First-principles data

Within MS2, CrHf7O16 in P1 is found to have a volume of 11.1 Å3/atom.

Within r2SCAN, rhombohedral AuMo6Se8 in R-3 is found to have a volume of 21.1 Å3/atom.

tetragonal YAg16Ga8Al7Te32 in I-4 was studied in r²SCAN+rVV10, where its magnetic moment per atom equals 0.00 μB per atom.

Within r²SCAN+rVV10, tetragonal RbClF in P4/mmm is found to have a theoretical Eg of 2.94 eV.

orthorhombic ordered Cd0.2Zn0.8Se0.8S0.2 in Imm2 was studied in HSE06, where its theoretical minimum vertical gap between the valence and conduction bands equals 2.35 eV and its theoretical Eg^SOC equals 2.23 eV.

rhombohedral CaY2Pd2 in R-3 (nonmagnetic calculation) was studied in r²SCAN+rVV10, where its heat of formation equals -0.67 eV per atom.

Within r²SCAN+rVV10, orthorhombic LaGaO3 in Pnma is found to have a theoretical density of 7.28 g cm⁻³, an energy above the lowest-energy combination of other phases of -45 meV atom⁻¹ and an atomisation energy per atom of 6.21 eV per atom. Measurements on it find a density of 7.208 g/cm³ (perovskite, from unit-cell volume).

The (103) facet of tetragonal LaScPt in P4/nmm was studied in r²SCAN+rVV10, where its work function equals 3.08 eV.